Computed values

amorphous oxide with a metal composition of In:Ga:Zn = 1:4:1, Ga atom (bonded to 4 O at 1.83 to 1.87 Å) (the 3rd highest in coupling of 4 such), defect-free, quenched sample 1 / LAK on r2SCAN geometries (remark: such values missed their lab check; a learned potential made the glass) / quadrupole coupling C_Q of ⁷¹Ga -10.9 MHz
AlTi₂N (space group P6₃/mmc), ruthenium substitutional on nitrogen / RPBE on r2SCAN geometries (remark: not checked against measurements) / solution energy (against bulk Ru and N2) 7.01 eV
interstitial H in amorphous In-Ga-Zn oxide (In:Ga:Zn = 4:2:3) / HSE06 (relaxed in HSE06) (remark: a learned potential made the glass; not checked against measurements; only 10 of 24 sites gave a value; a larger cell would probably lower r2SCAN's barrier at most sites) / standard deviation over sites of the lowest single-hop barrier (charge -1, from H on metal to a hydroxyl) 0.46 eV
amorphous SiO₂ surface with an OH density of 4.1 nm⁻², HfCl4 adsorbed on a full inhibitor layer of dichlorodimethylsilane (bound by SiMe2Cl2 + H* → SiC2H6Cl* + HCl; 2.8 per nm²), 1.45 nm² cell, gas at 10 Pa / transition-state theory on r2SCAN+rVV10 (remark: not checked against measurements; one patch of a glass that a learned potential made; the slab has a lower form; with estimated vibrations) / log10 of the equilibrium fractional coverage by the intact molecule, ignoring reactions (250 °C) -9.0
reaction Ru(hfac)(CO)2* → Ru(hfac)(CO)* + CO* on Ru(0001), hfac: hexafluoroacetylacetonate / rev-vdW-DF2 / Ru-C distance in the transition state (breaking bond) 2.88 Å / magnitude of the transition state's imaginary frequency (rigid slab) 61 cm-1 / net Bader charge on the adsorbate in the transition state -1.31 e / zero-point correction to the forward barrier -0.01 eV
polar orthorhombic (Pca21) HfO2 with Er on 6.25% of the cation sites and compensating vacancies on 1.56% of the O sites, (111) film at -2% biaxial strain, one quasi-random Hf30Er2O63 cell, single domain, axis 1 the long one and 3 along the polarization as counted from fluorite / r2SCAN+rVV10 (remark: not checked against measurements) / piezoelectric constant e33 -1.63 C/m² / piezoelectric constant e31 -0.95 C/m² / piezoelectric constant e32 -1.46 C/m² / piezoelectric constant e15 -0.09 C/m² / piezoelectric constant e24 0.68 C/m²
gas-phase reaction VH4 → VH3 + H / PBE0-D3(BJ) (remark: not checked against measurements) / bond dissociation enthalpy at 298 K 155.7 kJ/mol / reaction entropy at 298 K and 1 bar 112 J/(mol K)
Si(100)-(2×1), with one OH and one H on each dimer, and every OH on the same side of the row, band of the antisymmetric deformation of CH3 bonded to C (mixed with the scissor of CH2 bonded to C and N; antisymmetric deformation of CH3 bonded to N; 7 modes per cell) at the reacting site after the step O-H* + Hf(NEtMe)4 → O-Hf(NEtMe)3* + HNEtMe, 1.2 nm² cell / r2SCAN+rVV10 (remark: the product may have lower forms) / harmonic wavenumber (intensity-weighted mean) 1473 cm-1 / harmonic wavenumber with D in place of H 1059 cm-1
gas-phase dissociative ionization e⁻ + BMe3(NMe3) → BMe3 + NMe3⁺ + 2 e⁻ / PBE0-D3(BJ)//ωB97X-D3(BJ) (remark: not checked against measurements) / thermochemical threshold energy at 0 K 8.18 eV
InGaZnO₄ (amorphous), O atom (bonded to 2 In, 1 Ga and 1 Zn; 3.40 Å from the defect) at an O vacancy holding one H (charge -1; as H on metal; the missing O was bonded to 2 Ga and 1 Zn; nearest metals Ga at 1.9 Å, Zn at 2.5 Å, Ga at 2.9 Å, Ga at 3.1 Å and In at 3.6 Å) / DFT-r2SCAN (remark: not checked against measurements; a learned potential made the glass; metals trap two of the electrons, and in HSE06 such forms are almost never as stable as charge +1; includes a lasting rearrangement of the glass; without the cell's charged background, about 0.2 eV higher per unit of positive charge; with the core hole its sign may differ) / initial-state O 1s binding-energy shift (relative to its element's mean in the defect-free film) -0.02 eV / initial-state O 1s binding-energy shift (relative to the same atom without the defect) -0.25 eV
wurtzite-type GaN with yttrium substituted on 8.33% of the cation sites, (0001) film at +3% biaxial strain, one quasi-random Ga44Y4N48 cell, single domain / DFT-PBEsol (remark: the same calculation in r2SCAN+rVV10 missed its lab check) / piezoelectric constant d33,f of a clamped film (along its normal) 5.69 pm/V
amorphous WO3 with 4.1 OH per nm² (a model of tungsten's native oxide), carrying the product of O-H* + MoO2Cl2 → O-MoO2Cl* + HCl, reaction MoO2Cl* + H2 → MoHO2* + HCl, 1.46 nm² cell, gas at 10 Pa / transition-state theory on ωB97M-V//r2SCAN+rVV10 (remark: not checked against measurements; one patch of a glass that a learned potential made; the precursor's own reaction is doubtful) / Arrhenius activation energy of desorption of the gaseous product (250 °C) 0.23 eV / log10 of the rate constant of desorption of the gaseous product in s⁻¹ (250 °C) 12.3